Simulation summary

Crystal  Space group  Method  Result
GaCH3Te  No. 156  r2SCAN+rVV10  net spin moment 0.00 μB/atom
LiBaMgGaSiN4  I41/a  r2SCAN+rVV10  formation energy from the elements -1.00 eV per atom